We ran PBE0-D3(BJ) on r²SCAN+rVV10 geometries on the reaction Ti-O + HCl → Ti-Cl + H-O of one molecule with one Ti-O bond in TiO2 (amorphous) (single typical site: bond length 2.02 Å, Ti under attack with 6 O neighbors, departing O with 3 Ti neighbors and angles to the bond of 101° and 138°) (remark: the same calculation in r2SCAN+rVV10 missed its lab check on reaction energies; a learned potential made the glass; other bonds change too; the search is unsure in glasses with a metal; the molecule splits at another bond first; the attacked bond doesn't fully break) and found that its reaction energy (from the free gas and the empty glass, negative if favourable) is 1.05 eV.
When the reaction N2H4(g) → N2H3* + H* (dissociative adsorption; N2H3 goes to the In atom and H to the N atom) at two bonded surface atoms (bare In and bare N) on clean InN(11-20) (1.40 nm² cell) is calculated with rev-vdW-DF2//r²SCAN+rVV10 (remark: r2SCAN+rVV10 missed its lab check on barriers; a higher saddle may lie on the way), the activation barrier (from the adsorbed state) is 1.13 eV, the transition-state energy (relative to the separated reactants) is -0.72 eV and the reverse barrier (from an intermediate) is 0.52 eV.
When an O atom (bonded to 1 Ga and 3 Zn; 3.12 Å from the defect) at an O vacancy holding one H (charge +1; as H on metal; the missing O was bonded to 4 Zn; nearest metals Zn at 2.0 Å, Zn at 2.0 Å, Zn at 2.9 Å, Zn at 2.9 Å and Zn at 3.3 Å) in amorphous In-Ga-Zn oxide (In:Ga:Zn = 1:3:6) is calculated with HSE06 on r²SCAN geometries (remark: such values missed their lab check; a learned potential made the glass), the quadrupole coupling C_Q of ¹⁷O is -2.06 MHz.
When the aqueous cleavage of the Si-O bond of Si(CH3)(OH)2-OSiH3 (a cluster model of a low-k organosilicate) by OH⁻ (2 further explicit waters, etchant at 1 mol/L, associative path) is calculated with ωB97M-V/SMD//B3LYP-D4 (remark: this method missed its lab check), the Gibbs energy barrier at 25 °C (largest rise from the reactants or any minimum reached first) is 54.5 kJ/mol, the log10 of the Eyring rate per bond in s⁻¹ (25 °C, 1 mol/L of etchant) is 3.2 and the log10 of the second-order Eyring rate constant per bond in L mol⁻¹ s⁻¹ (25 °C, dilute limit) is 6.1.